Computed values

r2SCAN run on WRh3 [P63/mmc] finished: near-Fermi-level density of states (DOS, window half-width ≈ 0.4 eV) = 0.674 states/eV per atom
PBEsol run on La4CSe3 [P2/c], neutral La vacancy (next to 2 C and 4 Se), 32-atom cell finished: near-Fermi-level density of states (DOS, window half-width ≈ 0.4 eV) = 0.329 states/eV per atom
BLYP run on Zr5SeO7 [R3m] finished: near-Fermi-level density of states (DOS, window half-width ≈ 0.4 eV) = 0.281 states/eV per atom
r2SCAN run on In3AsSb2 [Cm], neutral In on the As site (5-fold site), 24-atom cell finished: near-Fermi-level density of states (DOS, window half-width ≈ 0.4 eV) = 0.333 states/eV per atom
r2SCAN run on ZrMnRh2 [Fm-3m] finished: near-Fermi-level density of states (DOS, window half-width ≈ 0.4 eV) = 0.373 states/eV per atom, spin polarisation in the vicinity of the Fermi level = 4.91 %, highest spin moment of any atom = 4.201 μ_B
SG4 run on Ti2TaMo6 [C2/m] finished: near-Fermi-level density of states (DOS, window half-width ≈ 0.4 eV) = 0.861 states/eV per atom
PBEsol run on MgLa2Ni4Sb3 [P-4m2], neutral missing La atom, 30-atom cell finished: near-Fermi-level density of states (DOS, window half-width ≈ 0.4 eV) = 0.605 states/eV per atom
LDA run on Hf3WO8 [P2] finished: near-Fermi-level density of states (DOS, window half-width ≈ 0.4 eV) = 0.514 states/eV per atom
HSE12s run on Zr3V2C5 [R-3m], Hf substituting for Zr (site 2 of 2), 1 in 12 (remark: doubtful: the cells may differ in a second way, such as a distortion that only some of them made, so their differences needn't come from the stated change) finished: near-Fermi-level density of states (DOS, window half-width ≈ 0.4 eV) = 0.156 states/eV per atom
PBEsol run on RbAgBr3 [I4/m], neutral O at an interstitial site, 30-atom cell finished: near-Fermi-level density of states (DOS, window half-width ≈ 0.4 eV) = 0.266 states/eV per atom
r2SCAN run on NbRhNi4 [F-43m], Co-for-Rh substitution, 1 in 4 (remark: doubtful: two programs disagree under PBEsol) finished: near-Fermi-level density of states (DOS, window half-width ≈ 0.4 eV) = 0.820 states/eV per atom, total magnetization of the cell = 7.723 μ_B, highest spin moment of any atom = 1.869 μ_B
HSE06 run on TaSn2 [P3112], Al-for-Sn substitution, 1 in 18 finished: near-Fermi-level density of states (DOS, window half-width ≈ 0.4 eV) = 0.340 states/eV per atom
HSE06 run on U2PtC2 [I4/mmm], neutral U vacancy, 25-atom cell finished: near-Fermi-level density of states (DOS, window half-width ≈ 0.4 eV) = 0.311 states/eV per atom, spin polarisation in the vicinity of the Fermi level = 14.64 %, total magnetization of the cell = 10.9 μ_B, highest spin moment of any atom = 1.391 μ_B
LDA run on A15 Nb3In, W-for-In substitution, 1 in 8 finished: near-Fermi-level density of states (DOS, window half-width ≈ 0.4 eV) = 1.185 states/eV per atom
vdW-DF-cx run on Hf4TaSe10 [P-1], La-for-Hf substitution (site 1 of 2), 1 in 8 finished: near-Fermi-level density of states (DOS, window half-width ≈ 0.4 eV) = 0.242 states/eV per atom
PBEsol run on Hf2TaC2N [P3m1], neutral missing Hf atom (next to 3 C and 3 N), 54-atom cell finished: near-Fermi-level density of states (DOS, window half-width ≈ 0.4 eV) = 0.230 states/eV per atom
r2SCAN+SOC run on Sr3LaMgIn3 [R3m] finished: near-Fermi-level density of states (DOS, window half-width ≈ 0.4 eV) = 0.608 states/eV per atom
r2SCAN+SOC run on Ag2Al [P4/nmm], Cu substituting for Ag (next to 12 Ag), 1 in 16 (remark: doubtful) finished: near-Fermi-level density of states (DOS, window half-width ≈ 0.4 eV) = 0.353 states/eV per atom
r2SCAN run on Sr4FePtO8 [Cmmm] finished: near-Fermi-level density of states (DOS, window half-width ≈ 0.4 eV) = 0.293 states/eV per atom, spin polarisation in the vicinity of the Fermi level = 0.30 %, highest spin moment of any atom = 3.388 μ_B
BEEF-vdW run on Mg3Pt12Au [P4/mmm], Li-for-Mg substitution (site 1 of 2), 1 in 6 finished: near-Fermi-level density of states (DOS, window half-width ≈ 0.4 eV) = 0.859 states/eV per atom
BLYP run on Ge3SiC [Cm] finished: near-Fermi-level density of states (DOS, window half-width ≈ 0.4 eV) = 0.051 states/eV per atom
AM05 run on MnTi2O4 [I41/amd], neutral missing Ti atom, 28-atom cell finished: near-Fermi-level density of states (DOS, window half-width ≈ 0.4 eV) = 0.389 states/eV per atom, spin polarisation in the vicinity of the Fermi level = -55.65 %, total magnetization of the cell = 16.09 μ_B, highest spin moment of any atom = 4.137 μ_B
r2SCAN run on BaIrP [P213], neutral missing Ba atom, 48-atom cell finished: near-Fermi-level density of states (DOS, window half-width ≈ 0.4 eV) = 0.371 states/eV per atom
HSE06 run on ordered TaW0.5Mo0.5C2 [P3m1] finished: near-Fermi-level density of states (DOS, window half-width ≈ 0.4 eV) = 0.371 states/eV per atom
LDA run on B2 NiAl, Cr-for-Ni substitution, 25% Cr (remark: doubtful: the average over energy may be far from the value at the Fermi level itself, and can even change the other way) finished: near-Fermi-level density of states (DOS, window half-width ≈ 0.4 eV) = 0.658 states/eV per atom
r2SCAN run on Ti3Pt4Si4 [C2/m], neutral missing Ti atom (14-fold site), 33-atom cell finished: near-Fermi-level density of states (DOS, window half-width ≈ 0.4 eV) = 0.417 states/eV per atom
MGGAC run on Ta7Se12 [C2/m], P-for-Se substitution (site 2 of 4), 1 in 24 finished: near-Fermi-level density of states (DOS, window half-width ≈ 0.4 eV) = 0.486 states/eV per atom
r2SCAN run on YScZn6 [P4/mmm], Ga-for-Zn substitution (next to 8 Zn), 1 in 24 finished: near-Fermi-level density of states (DOS, window half-width ≈ 0.4 eV) = 0.296 states/eV per atom
PBEsol run on Pt2Pd [I4/mmm], Ga-for-Pt substitution, 1 in 18 finished: near-Fermi-level density of states (DOS, window half-width ≈ 0.4 eV) = 1.356 states/eV per atom
PBEsol run on Hf2AlN MAX phase [P63/mmc], neutral N self-interstitial, 32-atom cell finished: near-Fermi-level density of states (DOS, window half-width ≈ 0.4 eV) = 0.355 states/eV per atom
HSE06 run on Pd3InAs [P1] finished: near-Fermi-level density of states (DOS, window half-width ≈ 0.4 eV) = 0.297 states/eV per atom
PBEsol run on Y3Zn9Al2 [C2/m], neutral missing Zn atom (8-fold site), 28-atom cell finished: near-Fermi-level density of states (DOS, window half-width ≈ 0.4 eV) = 0.516 states/eV per atom